Computed values

compound, symmetry, system, method, remark, result
S1 Se1 V1, "P6_3mc, No. 186", "two-dimensional structure, 1 layer", PBE+D3(BJ), doubtful, conduction band minimum below the vacuum level 5.77 eV
ordered MgGe0.5Si0.5O3, "R3, No. 146", -, HSE06@PBE, -, theoretical widest gap in the density of states around E_F 6.553 eV; theoretical HOMO-LUMO energy gap ΔE_HL 6.553 eV